compound; symmetry; case; method; remark; substitution energy [eV]
tetragonal RbBC4N4; I4_1/a; boron-site germanium (Ge_B), site fraction 1/4; GGA-PBEsol; doubtful: the cell's symmetry or starting geometry may have kept it from a lower structure; 4.42
hexagonal Al2Pt4ScY; P-6m2; aluminum-site nickel (Ni_Al), site fraction 1/8; r²SCAN+rVV10; doubtful; 1.98
trigonal Pt4SnS7Se3; P3m1; platinum-site bismuth (Bi_Pt) (site 3 of 4), site fraction 1/12; SCAN+rVV10; -; 1.96
orthorhombic SnZn4Au3Ba2; C222; zinc-site silver (Ag_Zn) (site 2 of 3), site fraction 1/12; r²SCAN+rVV10; -; 0.32